Calculated properties

| Compound | Symmetry | Functional | Result |
|---|---|---|---|
| ordered OsGe0.25Si0.75 | R3, #146 | r²SCAN | calculated direct gap Eg^dir 0.62 eV |
| PbZn26Te27 | F-43m, #216 | r2SCAN+rVV10 | volumetric mass density 5.74 g/cm³; energy above the convex hull of competing phases 29 meV/atom; E_coh per atom 2.62 eV/atom |
| Cs3VMo2(SO4)6 | P-1, #2 | r2SCAN+U | volume 16 Å3/atom |
| FeWN2 | P6_3mc, #186 | r²SCAN | energy of the lowest non-ferromagnetic order relative to the ferromagnetic state -15 meV per magnetic atom |